Computed values

ordered Mg0.5Zn0.5O [P4/mmm, #123], uniaxial [100] strain of +2% by LDA (VWN) (remark: doubtful) => orientationally averaged effective hole mass (harmonic average) 0.731 mₑ
Cs2SnBr3I3 [R3m] by DFT-PBEsol => orientationally averaged effective hole mass (harmonic average) 0.654 mₑ
CsTlCl3 [Fm-3m, #225], uniaxial [110] strain of +1% by DFT-PBEsol (remark: doubtful) => orientationally averaged effective hole mass (harmonic average) 0.572 mₑ
Zn3SeTe2 [I-4m2, #119], uniaxial [001] strain of +1.2% by mBJ => orientationally averaged effective hole mass (harmonic average) 0.328 mₑ
Pb4Mg4S7Se [Cm], +1% biaxial strain in the (100) plane, other dimensions held by WC => orientationally averaged effective hole mass (harmonic average) 0.425 mₑ
Al3AsSb2 [P3m1], -2% biaxial strain in the (10-10) plane by DFT-PBE => orientationally averaged effective hole mass (harmonic average) 0.196 mₑ
InAl2F9 [P4/mmm, #123], at a pressure of 6 GPa by DFT-PBEsol => orientationally averaged effective hole mass (harmonic average) 2.698 mₑ
ScPb2TaO6 [Pmm2, #25], uniaxial [001] strain of -1% by DFT-r2SCAN (remark: doubtful) => orientationally averaged effective hole mass (harmonic average) 0.589 mₑ
Mg2GeO4 [P-3m1], -1.6% uniaxial strain along [11-20] by DFT-r2SCAN => orientationally averaged effective hole mass (harmonic average) 3.767 mₑ, strain-induced change in total energy 1.450 meV per atom, uniaxial tensile stress (negative in compression) -2.486 GPa
In2PCl [P-6m2, #187] by rev-vdW-DF2 => orientationally averaged effective hole mass (harmonic average) 1.329 mₑ
Mg2ZnSTe2 [P3m1, #156] by DFT (LDA) => orientationally averaged effective hole mass (harmonic average) 0.277 mₑ
NbOBrI, atomically thin sheet, ε_biax = +0.75% in plane by LAK (remark: doubtful) => orientationally averaged effective hole mass (harmonic average) 1.941 mₑ
ordered Cd0.25Zn0.75S [R3m, #160] by DFT-PBE => orientationally averaged effective hole mass (harmonic average) 0.446 mₑ
Ga3AlB2N6 [Cm, #8] by rev-vdW-DF2 (remark: doubtful) => orientationally averaged effective hole mass (harmonic average) 0.721 mₑ
AlB3N2P2 [R3m], at 9 GPa by LAK => orientationally averaged effective hole mass (harmonic average) 0.382 mₑ
GeSi6 [R3m, #160], +2% (0001) biaxial strain, out-of-plane dimension fixed by GFN1-xTB (tight binding) => orientationally averaged effective hole mass (harmonic average) 0.303 mₑ, strain-induced change in total energy 10.36 meV per atom, mean in-plane stress (negative in compression) 3.473 GPa
RbKNb2O6 [P4/mmm, #123], uniaxial [001] strain of +1.6% by TPSS (remark: doubtful) => orientationally averaged effective hole mass (harmonic average) 1.450 mₑ
HgZn3Se2Te2 [Pmm2, #25], uniaxial [100] strain of +1% by DFT-PBEsol => orientationally averaged effective hole mass (harmonic average) 0.091 mₑ, strain-induced change in total energy 0.445 meV per atom, uniaxial tensile stress (negative in compression) 0.591 GPa
Mo4SeTe7 [Pm], +1.5% biaxial strain in the (001) plane by DFT (LDA) => orientationally averaged effective hole mass (harmonic average) 1.277 mₑ
LaScAl2O6 [P-3m1, #164] by SCAN => orientationally averaged effective hole mass (harmonic average) 1.737 mₑ
rutile TiO2 [P4_2/mnm, #136], under biaxial strain of -1.5% in the (001) plane by DFT-PBEsol => orientationally averaged effective hole mass (harmonic average) 2.112 mₑ, strain-induced change in total energy 5.516 meV per atom, mean in-plane stress (negative in compression) -5.814 GPa; vs measured: unstrained TiO2 (anatase, I41/amd): hole mass = 0.8 m_e
LiOH [P4/nmm, #129], under biaxial strain of -2% in the (001) plane by r2SCAN+D4 => orientationally averaged effective hole mass (harmonic average) 1.848 mₑ, strain-induced change in total energy 2.187 meV per atom, mean in-plane stress (negative in compression) -1.797 GPa
ZnInGaTe4 [C2, #5] by DFT-r2SCAN => orientationally averaged effective hole mass (harmonic average) 0.255 mₑ
ordered WS1.5Te0.5 [Pmn2_1, #31] by rev-vdW-DF2 => orientationally averaged effective hole mass (harmonic average) 1.480 mₑ
ordered Ge0.2Si0.8C [P3m1, #156] by DFT-PBEsol => orientationally averaged effective hole mass (harmonic average) 0.561 mₑ
Zn3SSe2 [Cmc2_1, #36], under biaxial strain of -1.5% in the (100) plane by DFT-r2SCAN => orientationally averaged effective hole mass (harmonic average) 0.421 mₑ, strain-induced change in total energy 4.140 meV per atom, mean in-plane stress (negative in compression) -1.903 GPa
InSc3O6 [Pm, #6], at a pressure of 4 GPa by GLLB-SC (remark: doubtful) => orientationally averaged effective hole mass (harmonic average) 1.701 mₑ
Ba2ZrSnO6 [P4/mmm], +1% biaxial strain in the (001) plane by DFT-PBEsol (remark: doubtful) => orientationally averaged effective hole mass (harmonic average) 1.129 mₑ
ordered Sn0.2Si0.8C [R3m, #160], uniaxial [0001] strain of +1.6% by DFT-PBE => orientationally averaged effective hole mass (harmonic average) 0.597 mₑ, strain-induced change in total energy 4.142 meV per atom, uniaxial tensile stress (negative in compression) 7.180 GPa
ordered AlP0.8As0.2 [R3m, #160] by DFT-PBEsol => orientationally averaged effective hole mass (harmonic average) 0.355 mₑ
Li2PbGeS4 [I-4, #82], under biaxial strain of -3% in the (001) plane by PBE+D3 => orientationally averaged effective hole mass (harmonic average) 1.036 mₑ, strain-induced change in total energy 4.296 meV per atom, mean in-plane stress (negative in compression) -1.002 GPa
LiBiBr4, sheet by DFT-PBE => orientationally averaged effective hole mass (harmonic average) 1.200 mₑ